- monoclinic HfO<sub>2</sub>, As<sub>O</sub> center, charge +2, spin 1/2, on the O site with 3 Hf at a mean 2.08 Å, about C1 symmetry, nucleus: O with 3 Hf at 2.09 to 2.21 Å and 1 As at 2.25 Å, 2.25 Å from the atom with the most spin: HSE06 hybrid DFT (remark: this charge is never the stable one) integrated p spin density inside the atomic PAW sphere 0.043 electrons
- sinoite (Si<sub>2</sub>N<sub>2</sub>O), F<sub>O</sub>-V<sub>Si</sub> pair, charge -1, spin 1, about C1 symmetry, nucleus: N with 2 Si at 1.69 to 1.71 Å, 3.04 Å from the atom with the most spin: HSE06 hybrid DFT integrated p spin density inside the atomic PAW sphere 0.500 electrons
- low quartz (SiO<sub>2</sub>), Pb<sub>Si</sub> center, charge +1, spin 1/2, about C1 symmetry, nucleus: O with 2 Si at 1.59 to 1.64 Å, 2.54 Å from the atom with the most spin: HSE06 hybrid DFT (remark: HSE06, which gave the structure, may spread the hole too far) integrated p spin density inside the atomic PAW sphere 0.059 electrons
- InGaZnO4 in P2/m, Zn on Ga's site next to Zn on Ga's site, Ga and Zn ordered in rows, charge 0, spin 1, about C2h symmetry, nucleus: O with 3 Zn at 2.01 to 2.04 Å, with the most spin, mean of 2 alike: HSE06 hybrid DFT integrated p spin density inside the atomic PAW sphere 0.670 electrons
- anatase TiO2 in I41/amd, vacancy of O next to a vacancy of Ti, charge -1, spin 1/2, about Cs symmetry, nucleus: O with 3 Ti at 1.93 to 2.00 Å, 2.66 Å from the atom with the most spin, mean of 2 alike: HSE06 hybrid DFT (remark: this charge is never the stable one) integrated p spin density inside the atomic PAW sphere 0.036 electrons
- β-Si<sub>3</sub>N<sub>4</sub>, O<sub>N</sub>-V<sub>N</sub> pair, charge +1, spin 1/2, on the N site with 3 Si at a mean 1.73 Å and the N site with 3 Si at a mean 1.74 Å, about Cs symmetry, nucleus: N with 3 Si at 1.71 to 1.75 Å, 3.6 Å from the atom with the most spin, mean of 2 alike: HSE06 hybrid DFT (remark: this charge is never the stable one) integrated p spin density inside the atomic PAW sphere 0.014 electrons
- ordered Hf<sub>0.5</sub>Zr<sub>0.5</sub>O<sub>2</sub> in #7, Cu<sub>Hf</sub> center, polar orthorhombic phase, Hf and Zr in alternate (001) planes, charge +1, spin 2, about C1 symmetry, nucleus: O with 1 Cu at 2.04 Å, 1 Zr at 2.38 Å and 1 Hf at 2.39 Å, 2.04 Å from the atom with the most spin, mean of 2 alike: HSE06 hybrid DFT (remark: this charge is never the stable one; a lower, rearranged state exists) integrated p spin density inside the atomic PAW sphere 0.787 electrons
- zincite (ZnO), Pt<sub>Zn</sub> center, charge +1, spin 1/2, about Cs symmetry, nucleus: O with 3 Zn at 1.96 to 1.98 Å and 1 Pt at 2.21 Å, 2.21 Å from the atom with the most spin: HSE06 hybrid DFT integrated p spin density inside the atomic PAW sphere 0.202 electrons
- alpha-Al<sub>2</sub>O<sub>3</sub>, C<sub>Al</sub>-N<sub>O</sub> pair, charge -1, spin 1/2, about C1 symmetry, nucleus: N with 1 C at 1.38 Å and 3 Al at 1.90 to 2.01 Å, part of the defect, 1.38 Å from the atom with the most spin: HSE06 hybrid DFT (remark: this charge is never the stable one) integrated p spin density inside the atomic PAW sphere 0.049 electrons